{"compound": "gas-phase reaction Al(iPr-amd)I2 → Al(iPr-amd)I + I", "system": "iPr-amd: N,N'-diisopropylacetamidinate", "method": "CCSD(T)//PBE0-D3(BJ)", "remark": "not checked against measurements", "reaction enthalpy at 298 K [kJ/mol]": 366.8}
{"compound": "CH3CCHCCH3 adsorbed on the Co/Si-terminated CoSi2(110) surface", "method": "rev-vdW-DF2", "remark": "this method missed its lab check", "formation energy (against CH4(g) and H2(g)) [eV]": 3.38}
{"compound": "ferroelectric orthorhombic HfO2", "system": "Ti substitutional on Hf complexed with interstitial O, lowest-energy configuration for each charge state", "method": "r2SCAN meta-GGA", "remark": "not checked against measurements", "transition level above valence band (+2/0) [eV]": 0.22, "pressure coefficient of the transition level's height above the valence band (+2/0) [meV/GPa]": 3, "pressure coefficient of the transition level's depth below the conduction band (+2/0) [meV/GPa]": 8}
{"compound": "the reaction SiH2F* → SiHF* + H* on Ir(111)", "method": "optB88-vdW//rev-vdW-DF2", "remark": "not checked against measurements", "reaction energy (each species adsorbed separately) [eV]": -1.01}